First-principles data

An O atom (bonded to 2 Ga and 1 Zn at 1.82 to 1.95 Å) in InGaZnO4 (amorphous, low density, 4.75 g/cm³) (defect-free quenched configuration #2) was studied in HSE06 on r2SCAN geometries (remark: such values missed their lab check; a learned potential made the glass), where its oxygen-17 quadrupolar coupling C_Q equals 5.49 MHz.